[r2SCAN + defect scattering theory] NiSi in Pnma, added Si atom, having taken the site of one Ni, which it pushed off (remark: not checked against measurements; less reliable, as a host atom has left its site): direction-averaged residual resistivity per atomic percent in the dilute limit = 28.6 μΩ cm per at.%, dilute-limit defect resistivity per at.% for current along a = 20.8 μΩ cm per at.%, b-axis residual resistivity per atomic percent in the dilute limit = 27.4 μΩ cm per at.%, dilute-limit defect resistivity per at.% for current along c = 37.7 μΩ cm per at.%
[BEEF-vdW on rev-vdW-DF2 geometries] unpassivated (010) face of β-Ga2O3, ordered monolayer of the phosphonic acid C18H39O3P (R-PO(OH)2 → RPO3H* + H*, R = octadecyl, H* on a surface anion), Γ = 4.37 molecules nm⁻², 3/cell (remark: not checked against measurements; the uncoated surface has a lower, rebuilt form; protons moved, so the layer isn't quite the equation's product): energy change per molecule on reaction of the gas with the uncoated surface (negative if energy is released) = -3.90 eV
[TASK] O vacancy near the interface between amorphous Al2O3 and monolayer WSe2, Al2O3 on top, 1.7 Å from interface 1 on the amorphous Al2O3 side (remark: one site in one model; a lower structure may be missing; the same calculation in HSE06 missed its lab check): Fermi level at the +2/0 charge-state crossover, relative to the monolayer WSe2 VBM = 0.26 eV
[r2SCAN with semicore states] amorphous indium zinc oxide with an atomic In:Zn ratio of 1:5, O atom (bonded to 1 In and 3 Zn at 1.94 to 2.13 Å), pristine structure from quench run 4 (remark: such values missed their lab check; a learned potential made the glass): ¹⁷O quadrupolar coupling constant C_Q = 1.74 MHz
[PBEsol on r2SCAN geometries] extra Y atom in fluorosilicate glass (SiOF) with 7% F, in the 0 charge state, mean over the most stable site of each cell (remark: not checked against measurements; the glass is a bond-switching model; charge or spin leaves the guest in some cells): solution energy with respect to elemental bulk Y = 0.67 eV, solution energy relative to a free Y atom = -3.94 eV
[r2SCAN on r2SCAN+rVV10 geometries] glassy WO3, one He atom (remark: not checked against measurements; a learned potential made the glass; its cells are open ones, with large voids; in some cells counted from a lower form of the glass): incorporation energy at the lowest-energy site (relative to the isolated gas species, negative if bound, median of 3 supercells) = 0.00 eV
[PBE0-D3(BJ) on r2SCAN+rVV10 geometries] amorphous Ta2O5, reaction Ta-O + HCl → Ta-Cl + H-O of one molecule with one Ta-O bond, at one 2.01 Å bond picked for a low transition state, with the attacked Ta bonded to 5 O, and the leaving O to 3 Ta at angles of 100° and 141° to the bond (remark: a learned potential made the glass; the attacked bond doesn't fully break): computed E_LUMO − E_HOMO at Γ for the TS cell = 5.35 eV, computed cell bandgap at the Γ point after the reaction = 5.14 eV
[HSE06 on r2SCAN+rVV10 geometries] polar orthorhombic ZrO2 (space group 29) with cation-site Ga at 6.25% and compensating O vacancies on 1.56% of the O sublattice, polar-phase (001) in-plane lattice, ε∥ = -1%, this phase in its lowest-energy epitaxial orientation, single quasirandom Zr30Ga2O63 supercell (remark: not checked against measurements): energy relative to the polar o-phase (Pca2_1) film = 0.0 meV per formula unit
[r2SCAN+rVV10 with HSE06 band edges] rhombohedral dibismuth triselenide in R-3m, #166, Co in an interstitial position (Co_{i}), Δμi = 0 for all elements, relative to the elemental phases (remark: a lower state may be missing; not checked against measurements): formation energy ΔEf with the Fermi level at the center of the bandgap = 0.37 eV, q minimizing the formation energy E_f(q) at EF = Eg/2 above the VBM = 2 e
[r2SCAN+rVV10] hexagonal wurtzite ZnO having Li on 4.17% of its cation sites and compensating vacancies on 2.08% of its O sites, zero pressure, one Zn46Li2O47 SQS: density (ρ) = 5.563 g/cc, effective polar phonon frequency perpendicular to the c axis = 406 1/cm, effective polar phonon frequency along c = 377 1/cm
[CCSD(T)//ωB97X-D3(BJ)] the gas-phase dissociative ionization e⁻ + PMe2(OtBu) → PMe(OtBu) + CH3⁺ + 2 e⁻ (remark: not checked against measurements): thermochemical threshold at 0 K = 12.84 eV
[r2SCAN+rVV10] ZrO2 in the centrosymmetric orthorhombic Pbcn structure with scandium substituting for 6.25% of the cations and chlorine for 3.12% of the anions, zero pressure, one Zr30Sc2O62Cl2 SQS: effective coordination number of Cl = 3.4, average bond length of Cl = 2.600 Å
[r2SCAN+rVV10] pristine Rh(111) slab, band of the in-plane vibration of H bonded to three Rh (the lower in wavenumber of 2 such; one mode per cell) at the reacting site before the step Et* + H* → C2H6 (earlier: C2H6 dissociates at a bond to H), computational cell 1.0 nm² in area (remark: such values missed their lab check in r2SCAN+rVV10): ω_harm = 742 1/cm, harmonic frequency of the deuterated isotopologue (D replacing H) = 525 1/cm
[r2SCAN on r2SCAN+rVV10 geometries] (101) face of alpha-cristobalite SiO2 carrying 4.9 hydroxyls per square nanometre as single silanols, C atom (in C12H21O5Ti; bonded to 3 H and O; one of 2 alike) of the adsorbed product of the step O-Ti(C5Me5)(OMe)2* + O3 → O-Ti(OMe)2(C5Me5O3)* (earlier: Ti(C5Me5)(OMe)3 binds at O-H and loses OMe as MeOH), θ = 0.61 nm⁻² (remark: the product may have lower forms): Bader atomic charge q(C) in the electronic ground state = 0.48 e, C Bader charge (core-hole state, incl. hole charge) = -0.58 e, increase in the adsorbate's Bader electron population with the core hole (an overestimate of the charge transfer) = 0.10, range of initial-state C 1s core-level shifts among like atoms (max − min) = 0.12 eV
[LAK on r2SCAN geometries] amorphous In-Ga oxide (In:Ga = 1:5), O atom (bonded to 1 In and 2 Ga at 1.83 to 2.20 Å), defect-free, quenched sample 7 (remark: such values missed their lab check; a learned potential made the glass): ¹⁷O quadrupolar coupling constant C_Q = 4.35 MHz
[PBEsol (partly with r2SCAN force constants) + T-matrix and Boltzmann transport] 4H-carborundum, Ta in an interstitial position (Ta_{i}), 4H phase, defects with charge +3, ignoring phonon scattering by free carriers, mean over crystal directions (remark: the same calculation in r2SCAN missed its lab check on dopants that give free carriers; the defect's scattering is probably a little low; from a small supercell, whose images affect the defect strongly): critical defect density nc for a 10% loss of lattice thermal conductivity (LTC) at 300 K = 6.3e+17 per cm³, critical defect density nc for a 50% loss of lattice thermal conductivity (LTC) at 300 K = 1.5e+19 per cm³
[r2SCAN+rVV10] CoSi2(110)/Pca2_1-Hf0.5Zr0.5O2(001)/CoSi2(110) heterostructure under short-circuit boundary conditions, ordered alloy slab spanning 8 cation planes, fluorite-phase CoSi2 constrained to the film's in-plane lattice, one domain, abrupt interfaces, polarization defined against cubic fluorite (remark: this method missed its lab check; includes any change in the interface's bonding): Φn(P away from electrode) − Φn(P toward electrode) = -0.42 eV, effective charge-screening length l_eff = -0.031 Å
[DFT (PBEsol)] diffusion of the pair of substitutional Ge and a vacancy on Al sites along the Σ5 (310)[001] symmetric tilt grain boundary in L12 Al3Sc (remark: not checked against measurements): migration barrier Em, [001] direction = 1.43 eV, migration barrier Em, [1-30] direction = 2.21 eV, lowest-direction migration energy relative to bulk = 0.28 eV, migration barrier in the easiest direction minus the bulk's, plus the segregation energy = -1.27 eV
[DFT (r2SCAN)] cubic AlMo3 in Pm-3n, #223, structure type Cr3Si, tensile axis ∥ [110], other σij = 0: shortest Mo–Al bond length at peak stress among bonds present in the unstrained crystal = 2.7 Å, d_max(Mo–Al) at peak stress over pairs that are neighbors at zero strain = 3.23 Å, smallest molybdenum–molybdenum separation at maximum stress between atoms that were neighbours at zero strain = 2.39 Å, largest separation of initially neighboring molybdenum atoms at the highest stress reached = 2.85 Å
[hybrid DFT (HSE06)] near-interface H-decorated B_Si defect in the polar-face SiO2/4H-SiC stack, in the 4H-SiC, 3.7 Å away from interface 1 with SiO2, Si face (0001) (remark: one site in one model): total spin moment in charge state 0 = 0.00 μB
[PBEsol on r2SCAN+rVV10 geometries] shorted FeCAP made of (001)-oriented Pca21 HfO2 and (111)-oriented, titanium-terminated TiN electrodes, 8 cation planes thick, rock-salt TiN strained to fit the film, abrupt single-domain model, polarization counted from cubic fluorite, with 1/2 O added and 1/2 H added for each outermost cation at its top interface (remark: not checked against measurements): up-minus-down polarization difference in n-type SBH, averaged over both electrodes = -0.05 eV, energy asymmetry between the polar states, E(Pup) − E(P_down) = -0.34 J m-2
[DFT (r2SCAN)] Cr segregated to the coincidence interface between Ru(0001) and O-terminated alpha-quartz SiO2(0001), most energetically favourable site, 1 impurity atom per 0.82 nm², cell matching 13:4, misorientation 13.9°, strain on SiO2 -0.9%/-0.9% (remark: an idealized interface, with no sites tried inside the SiO2): distance from the Cr solute to the nearest O atom = 1.90 Å, distance from the Cr solute to the nearest Ru atom = 2.49 Å, Bader charge on the Cr solute atom = 1.51 e, Hirshfeld-partitioned magnetic moment of solute Cr = 2.89 μB, V_Vor(Cr solute) = 11.2 Å3
[harmonic transition-state theory on rev-vdW-DF2] RuCl4* dissociation to RuCl3* + Cl* on Cl/Ru(0001) with an initial coverage of 5.9 Cl atoms/nm², slab area 1.02 × 10⁻¹⁴ cm² per cell (remark: this method missed its lab check on clean surfaces' barriers; an adsorbed state may be short-lived; the barrier may be too high, as the path starts above the reactants' lowest state; only an estimate, as no saddle converged; may be too fast, as any rise to the separated fragments isn't counted): log10 of the forward rate constant in s⁻¹ at 200 °C = 7.5, log10 of the forward rate constant in s⁻¹ at 300 °C = 8.4, log10 of the forward rate constant in s⁻¹ at 400 °C = 9.1
[hybrid DFT (HSE06)] H_ad–Hf_Mo complex, free-standing 2H-phase MoTe2 single layer: stable defect charge q (EF = midgap) = -1 e, upper limit of the stable charge-state range = 0.00 e, minimum stable defect charge q_min = -1 e
[transition-state theory on r2SCAN+rVV10] one Mn adatom at the triangular-microfaceted B step of the Au(111) surface (remark: this method missed its lab check on barriers; the adatom is metastable, as it's lower once it enters or rearranges the surface): hop-over (roll-over) step-descent rate per path at 25 °C = 4e+06 s⁻¹, hop-over (roll-over) step-descent rate per path at 100 °C = 5.8e+07 s⁻¹, hop-over (roll-over) step-descent rate per path at 250 °C = 1.2e+09 s⁻¹, hop-over (roll-over) step-descent rate per path at 400 °C = 6.7e+09 s⁻¹
[DFT (r2SCAN)] amorphous In-Ga oxide (In:Ga = 2:1), O atom (bonded to 3 In and 1 Ga; 3.24 Å from the defect) at an O vacancy (charge 0; the missing O was bonded to 2 In and 1 Ga; nearest metals Ga at 1.6 Å, In at 2.0 Å, In at 2.6 Å, In at 3.1 Å and In at 3.4 Å) (remark: such values missed their lab check; a learned potential made the glass): ¹⁷O quadrupolar coupling constant C_Q = 1.72 MHz, asymmetry ηQ of the quadrupole coupling tensor = 0.86
[hybrid DFT (HSE06)] MgO in Fm-3m, Sc on Mg's site next to Ti on Mg's site, charge +1, spin 1, about C2v symmetry, nucleus: Sc with 6 O at 2.10 to 2.13 Å, part of the defect, 2.88 Å from the atom with the most spin (remark: not checked against measurements): nuclear quadrupole coupling constant of ⁴⁵Sc = -3.38 MHz, asymmetry of the EFG tensor = 0.15
[B2GP-PLYP-D3(BJ)//ωB97X-D3(BJ)] gaseous Co(vtms)(CO)(NO), name: carbonyl(nitrosyl)(vinyltrimethylsilane)cobalt (remark: not checked against measurements; the double hybrid and the other functionals disagree): vertical electron affinity = -0.30 eV, EA (adiabatic) = 0.38 eV
[DFT (r2SCAN)] amorphous gallium zinc oxide with an atomic Ga:Zn ratio of 5:1, O atom (bonded to 2 Ga and 2 Zn; 3.97 Å from the defect) at an O vacancy holding two H (charge +2; as one H on metal and a hydroxyl; the missing O was bonded to 3 Ga; nearest metals Ga at 1.9 Å, Ga at 2.0 Å, Ga at 2.1 Å, Zn at 3.0 Å and Ga at 3.1 Å) (remark: such values missed their lab check; a learned potential made the glass): ¹⁷O quadrupolar coupling constant C_Q = 1.92 MHz, asymmetry ηQ of the quadrupole coupling tensor = 0.54
[HSE06 on r2SCAN+rVV10 geometries] polar orthorhombic ZrO2 (space group 29) with cation-site Be at 3.12% and compensating O vacancies on 1.56% of the O sublattice, biaxially strained (0%) (111) film, single Zr31BeO63 SQS, coherent polarization reversal through the tetragonal structure: computed bandgap (at the transition state) = 5.5 eV
[rev-vdW-DF2] Ir(111), with a quarter layer of O in fcc hollows (2×2), band of the C-C stretch of CH bonded to two C and Ru (mixed with the bend of CH bonded to two C and Ru; C-C stretch of CH2 bonded to two C; the highest in wavenumber of 4 such; one mode per cell) at the reacting site after the step Ru(EtCp)2 → C14H17Ru* + H* (Ru(EtCp)2 dissociates at a C-H bond of an ethyl's CH3), 1.0 nm² cell (remark: not checked against measurements; the product may have lower forms): integrated IR absorption intensity per cell, polarised along the surface normal = 0.4 km/mol
[DD-r2SCAN] bixbyite yttrium sesquioxide, Y-site vanadium, Y site with 6 O ligands, mean bond length 2.28 Å, net spin moment 1 μB when the charge is +3 and 0 μB when it is +2 (remark: such values missed their lab check): ΔE_rel at q = +3, initial geometry q = +2 = 1.35 eV, dimensionless Huang–Rhys coupling constant S for the defect relaxing in charge state +3 from its charge +2 geometry = 38, effective phonon energy ħΩ in charge state +3, along the +3/+2 configuration coordinate = 31 meV, ΔE_rel at q = +2, initial geometry q = +3 = 1.43 eV, dimensionless Huang–Rhys coupling constant S for the defect relaxing in charge state +2 from its charge +3 geometry = 40, effective phonon energy ħΩ in charge state +2, along the +3/+2 configuration coordinate = 31 meV